Calculated properties

formula & space group & system & method & remark & result \\
\hline
WAg$_{7}$ & I4/mmm & - & PET-OMat-S (machine-learned potential) & - & C44 52.96 GPa; ν$_{H}$ 0.360; polycrystalline longitudinal sound velocity 3.632 km s⁻¹; aggregate shear-wave velocity V$_{S}$ 1.697 km s⁻¹; Debye temperature (elastic) 218.9 K \\
Sc2SbS & R-3m & on the lattice of Sc2BiS & WC & - & theoretical band gap 0.00 eV \\
Mn3Sn & P63/mmc & at 4 GPa & MACE-MPA-0 (machine-learned potential) & - & volume per atom 13.4 Å³/atom \\
PuIn$_{2}$ & P6/mmm & - & DFT-r2SCAN & not the ground state; doubtful: it relaxed to a cell whose proportions differ from the given one's by over 8% & electronic density of states near the Fermi level (within about 0.2 eV) 1.208 states/eV per atom; Fermi-surface average of v$_{F}$ 2.377 10⁵ m/s; spin polarisation near the Fermi level 57.92 %; largest atomic spin magnetic moment 5.613 μB \\